DFT results

- amorphous SiO2 with 4.1 OH per nm², H2O adsorbed on a full inhibitor layer of pivalic acid (bound by tBuCOOH + OH* → C5H9O2* + H2O; 2.8 per nm²), 1.45 nm² cell, gas at 10 Pa: transition-state theory on r²SCAN+rVV10 (remark: this method missed its lab check on layers' densities and losses; one patch of a glass that a learned potential made; the slab has a lower form) log10(equilibrium coverage) of the molecularly adsorbed species at 250 °C, as a fraction of sites and with reactions neglected -6.0
- W(110) (clean surface), Mo(CO)6 adsorbed on a full inhibitor layer of butyltrihydroxysilane (bound by Si(nBu)(OH)3 → SiC4H11O3* + ½ H2; 5.4 per nm²), less one molecule per cell,, 1.48 nm² slab cell, gas phase at 10 Pa: transition-state theory on optB88-vdW//r²SCAN+rVV10 (remark: not checked against measurements; the reference layer relaxed to a lower form; with estimated vibrations) log10(equilibrium coverage) of the molecularly adsorbed species at 250 °C, as a fraction of sites and with reactions neglected -5.9
- a-Si$_3$N$_4$ surface bearing 4.3 NH$_2$ groups and 4.3 NH groups per nm², bis(tert-butylimido)bis(dimethylamido)molybdenum adsorbed, 2.33 nm² slab cell, gas phase at 10 Pa: transition-state theory on ωB97M-V//r²SCAN+rVV10 (remark: not checked against measurements; one patch of a glass that a learned potential made; the slab has a lower form) log10(equilibrium coverage) of the molecularly adsorbed species at 250 °C, as a fraction of sites and with reactions neglected -4.3
- OH-terminated amorphous Al$_2$O$_3$ (7.2 OH nm⁻²), PH3 adsorbed, 1.11 nm² slab cell, gas phase at 10 Pa: transition-state theory on r²SCAN+rVV10 (remark: not checked against measurements; includes a surface proton's move; one patch of a glass that a learned potential made; the slab has a lower form) log10(equilibrium coverage) of the molecularly adsorbed species at 250 °C, as a fraction of sites and with reactions neglected -6.6
- Ru(0001) (clean surface), tetrakis(dimethylamido)hafnium adsorbed on a full inhibitor layer of butylamine (bound by BuNH2 → C4H10N* + ½ H2; 2.5 per nm²), 1.57 nm² slab cell, gas phase at 10 Pa: transition-state theory on r²SCAN+rVV10 (remark: not checked against measurements; with estimated vibrations) log10(equilibrium coverage) of the molecularly adsorbed species at 250 °C, as a fraction of sites and with reactions neglected -6.5